formula & case & theory & remark & ⁸⁹Y Fermi contact coupling a$_{iso}$ [MHz] & ⁸⁹Y dipolar hyperfine coupling constant T (A∥ = A$_{iso}$ + 2T) [MHz] \\
\hline
bixbyite Y$_{2}$O$_{3}$ & Y vacancy complexed with Si substituting for Y (VY–SiY), charge -1, spin 1/2, on the Y site with 6 O at a mean 2.28 Å and the Y site with 6 O at a mean 2.28 Å, about C1 symmetry, nucleus: Y with 6 O at 2.20 to 2.55 Å, 2.21 Å from the atom with the most spin & PBEsol on HSE06 geometries & this charge is never the stable one; the isotropic part lacks core polarization & 7.34 & -0.22 \\